Calculated properties

[DD-PBE0 on HSE06 geometries] α-alumina (R-3c, rhombohedral), zirconium-for-aluminum substitution, charge 0, spin 1/2, about C1 symmetry, nucleus: Al with 6 O at 1.84 to 2.01 Å, 3.5 Å from the atom with the most spin: ²⁷Al quadrupolar coupling constant = -6.10 MHz, spin-up minus spin-down electron count in the atom's Voronoi cell = 0.005 electrons
[PBEsol on rescaled r2SCAN geometries (VASP)] gallium arsenide (GaAs) (F-43m, cubic), Mg_Ga at the (111) extrinsic stacking fault, q = -1, with respect to the same defect in the bulk on the polar fault's low-energy side (remark: not checked against measurements; uncertain by about 0.005 eV from the potential step across the fault): segregation energy E_seg (negative if favorable) in locally cubic stacking, 1.2 Å from the fault center on the anion-face side = -0.012 eV, E_site at d = 2.0 Å from the fault center (cation-face side, hexagonal layer) = -0.017 eV, E_site (hexagonal stacking, 4.5 Å from the fault midplane toward the anion face) = -0.022 eV
[transition-state theory on r2SCAN+rVV10] amorphous Si46N32C26H28 (SiCN:H, [H] = 21 at.%), reaction Si-N + NH3 → Si-NH2 + H-N of one molecule with one Si-N bond, one representative scissile bond of 1.86 Å making angles of 117° and 128° at N, first shells: 2 N and 2 C around the attacked Si, 3 Si around the leaving N (remark: not checked against measurements; the glass is a bond-switching model; other bonds change too; this glass's gap and easiest reactions may be those of defects; a higher saddle may lie on the way; counted from a lower form of the glass; no tunnelling or back reaction): log10 per-bond rate (s⁻¹, equilibrated with 1 bar of gas, 400 °C) = -15.8, log10 per-bond rate (s⁻¹, equilibrated with 1 bar of gas, 900 °C) = -7.2
[harmonic transition-state theory on rev-vdW-DF2] the reaction Mo(HN(CH3)2)(N(CH3)2)2(NH)* → Mo(N(CH3)2)2(NH)* + HN(CH3)2* on Mo/N-terminated β-Mo2N(001) (remark: this method missed its lab check on barriers; the barrier may be too low, as DFT didn't follow the whole path): 200 °C forward rate constant, log10(k/s⁻¹) = 5.5, 300 °C forward rate constant, log10(k/s⁻¹) = 7.1, 400 °C forward rate constant, log10(k/s⁻¹) = 8.2, log10(k_rev/s⁻¹) at 300 °C, per site at unit coverages = 3.6
[r²SCAN] a-InGaZnO (In:Ga:Zn = 2:1:1), O atom (bonded to 1 In and 3 Zn; 2.99 Å from the defect) at an O vacancy holding one H (charge -1; as H on metal; the missing O was bonded to 1 In, 1 Ga and 1 Zn; nearest metals Zn at 1.9 Å, In at 2.2 Å, Ga at 2.4 Å, Ga at 3.0 Å and Ga at 3.4 Å) (remark: such values missed their lab check; a learned potential made the glass; metals trap two of the electrons, and in HSE06 such forms are almost never as stable as charge +1; includes a lasting rearrangement of the glass): NQCC C_Q for ¹⁷O = -2.50 MHz, ηQ = 0.57
[PBE0-D3(BJ)//ωB97M-V] gas-phase reaction MoO2I2 + H2 → MoO2HI + HI (remark: not checked against measurements): ΔH^‡ at 298 K for one step, referenced to isolated reactants = 136.0 kJ/mol
[PBE0-D3(BJ)//ωB97X-D3(BJ)] the gas-phase ion-pair formation e⁻ + BEtCl2 → BCl2⁻ + C2H5⁺ + e⁻ (remark: not checked against measurements): reaction threshold energy from thermochemistry at 0 K = 11.24 eV
[PBE0-D3(BJ)//ωB97X-D3(BJ)] gas-phase ion-pair formation e⁻ + ReO2Me → ReO2⁻ + CH3⁺ + e⁻ (remark: not checked against measurements): reaction threshold energy from thermochemistry at 0 K = 10.96 eV
[rev-vdW-DF2] atomic H adsorbed on Ir(211) precovered with 14.6 F per nm², 1.09 nm² cell (remark: this method missed its lab check on clean surfaces; the layer has a lower arrangement that the search missed): E_f [reference species: H2(g)] = -0.23 eV, weakening of adsorption relative to the clean surface (positive if weaker) = 0.54 eV
[r2SCAN molecular dynamics] bare monoclinic HfO2(-111), one impact of a neutral 15 eV Ar atom, incident along the normal, aimed at a point 0.1 Å from the highest atom, which is O, on a line that passes 0.10 Å from O at the top and 1.82 Å from Hf 0.9 Å below the top, slab at 0 K, depths below the host's highest atom, negative above it (remark: one trajectory, not a mean): ΔPE at 1.3 fs = -0.01 eV, ΔPE at 8.9 fs = 0.14 eV, ΔPE at 16.7 fs = 1.64 eV, ΔPE at 25.8 fs = 6.60 eV, ΔPE at 28.1 fs = 7.51 eV, ΔPE at 66.8 fs = 7.25 eV
[RPBE//r2SCAN+rVV10] clean Si(001)-2×1, reaction PH2C(CH3)3(g) → PHC(CH3)3* + H* (dissociative adsorption) at neighbouring atoms of two dimers in one row (bare Si and bare Si), 2.36 nm² cell (remark: not checked against measurements): energy of adsorption before reaction, with negative values for bound states = -0.85 eV
[PBEsol] C (Fd-3m), Al migration by the interstitial mechanism, path: the lowest for long-range travel, charge +3 (remark: the same calculation in r2SCAN missed its lab check): minimum eigenvalue of ΔPij = Pij(saddle) − ⟨Pij(ground state)⟩, averaged over orientations, P being the elastic dipole tensor (positive for expansion) = -18.9 eV, middle eigenvalue of ΔP = P_saddle − ⟨P_ground state⟩, with ⟨ ⟩ the average over orientations (positive for lattice expansion) = 15.9 eV, highest principal value of the activation elastic dipole tensor (saddle point minus orientation-averaged ground state, positive for expansion) = 15.9 eV
[B2GP-PLYP-D3(BJ)//ωB97X-D3(BJ)] gas-phase dissociative electron attachment e⁻ + ZrCl3(SMe) → ZrCl3 + SMe⁻ (remark: not checked against measurements): reaction threshold energy from thermochemistry at 0 K = 1.96 eV
[r2SCAN+rVV10] clean Co(0001), reaction CoCp2 → C10H9Co* + H* (by C-H scission; CoCp2 = bis(cyclopentadienyl)cobalt) at a full inhibitor layer of (dimethylamino)trimethylsilane (bound by SiMe3(NMe2) → SiC5H14N* + ½ H2; 2.0 per nm²), less one molecule per cell,, 1.47 nm² surface unit cell (remark: its electronic state is in doubt): QTAIM charge of the reacting Co atom at the transition state = 0.03 e, QTAIM charge of the reacting C atom at the transition state = -0.22 e, QTAIM charge of the reacting H atom at the transition state = -0.04 e
[CCSD(T)//ωB97X-D3(BJ)] gaseous AlMe(iPr), name: isopropyl(methyl)aluminium (remark: not checked against measurements): vertical IE = 6.81 eV, EA (vertical) = 0.76 eV, EA (adiabatic) = 1.07 eV, vertical photodetachment energy of the anion = 1.28 eV
[r2SCAN+rVV10] polar orthorhombic (Pca21) ZrO2 with Gd on 12.5% of the cation sites and compensating vacancies on 3.12% of the O sites, single-domain (111) epitaxial film at +2% in-plane biaxial strain, single Zr28Gd4O62 SQS, 1 ∥ long axis, 3 ∥ polarization defined relative to the fluorite phase (remark: not checked against measurements; the polar phase is strongly distorted; a more distorted form of the stress-free polar phase is lower): e31 = -0.30 C/m2, e32 = -1.59 C/m2, e15 = 0.04 C/m2, e24 = 0.99 C/m2